First-principles data

## C11b Hf2Cu, under biaxial strain of +1.6% in the (001) plane
PBEsol results
remark: without LO-TO splitting
highest Γ-point phonon frequency: 162 cm^-1

## C1 Ge1 Si2 in P3m1
LDA (VWN) results
DOS within ~0.2 eV of EF: 0.222 states/eV per atom
Fermi-surface average of vF: 4.877 10⁵ m/s

## Co6 Fe1 Mn1 in P4/mmm
PET-OMat-S (machine-learned potential) results
single-crystal elastic constant C44: 126.5 GPa

## B2 Hf1 Zr1 in Pmc2_1
PBE results
computed band gap Eg: 0.00 eV

## In1 Ni2 Sb1 in Fm-3m, external pressure of 6 GPa
PBEsol results
unit-cell edge length a: 6.212 Å
D_calc: 9.807 g/cc
mean NN distance: 2.690 Å
min. In–1NN distance: 2.690 Å
longest In–X distance (X = first-shell neighbor): 2.690 Å
ΔV/V: -4.244 %

## Ge9 Si1 in Imm2
SevenNet-l3i5 (machine-learned potential) results
Voigt–Reuss–Hill shear modulus: 29.53 GPa
E_Hill: 77.01 GPa
Poisson's ratio (Voigt–Reuss–Hill average): 0.304
estimated Vickers hardness (empirical correlation): 4.459 GPa
longitudinal wave speed cL in a polycrystal: 4.652 km/s
aggregate shear-wave velocity VS: 2.469 km/s

## O8 Ti3 Zr1 in P1, under biaxial strain of +0.5% in the (001) plane
PBE results
electron effective mass: 0.76 m₀

## rhombohedral BiFeO3 in R3c
PW91 results
magnetization M: 0.00 μ_B/atom
experiment: BiFeO3 (perovskite): saturation moment per atom = 0.01 μB (in a saturating field, 5 K, weak ferromagnetism of canted antiferromagnet, epitaxial film, SQUID magnetometry)

## IrCu2In in R3m, at 2.5 GPa
r2SCAN results
DOS within ~0.2 eV of EF: 0.465 states/eV per atom

## BaCaTi2O6 in Amm2
PBE results
computed band gap Eg: 2.17 eV

## CuPt-ordered In2PAs in R3m, -1.5% biaxial strain in the (10-10) plane
GFN1-xTB (tight binding) results
ΔE vs. the undeformed cell: 3.271 meV atom⁻¹
average in-plane stress (tensile positive): -1.290 GPa

## Al1 As6 Ga5 in Cm, under biaxial strain of -0.75% in the (001) plane
PBE results
hole effective mass (harmonic mean over directions): 0.076 m₀
ΔE vs. the undeformed cell: 1.269 meV atom⁻¹
average in-plane stress (tensile positive): -1.135 GPa

## N1 Si1 Ti1 in I4_1md, under biaxial strain of +1.6% in the (001) plane
PBE results
DOS within ~0.2 eV of EF: 0.538 states/eV per atom
spin polarisation of the electronic states near the Fermi level: 12.70 %
largest local spin magnetic moment μ_spin: 0.514 Bohr magnetons
ΔE vs. the undeformed cell: 3.766 meV atom⁻¹
average in-plane stress (tensile positive): 3.710 GPa

## Hf3 S2 Se8 V2 in P3m1, uniaxially strained by +2.4% along [1-100]
PBE+D3(BJ) results
volume: 21.8 A^3/atom

## Li5 Mn5 O12 Sn2 in C2
PBE+U results
formation energy per atom: -2.11 eV/atom

## Al4 As1 P3 in Amm2, under biaxial strain of -3.6% in the (001) plane
LDA results
unit-cell edge length a: 3.744 Å
b: 7.488 Å
c lattice constant: 11.37 Å
D_calc: 2.872 g/cc
mean NN distance: 2.340 Å
min. As–1NN distance: 2.385 Å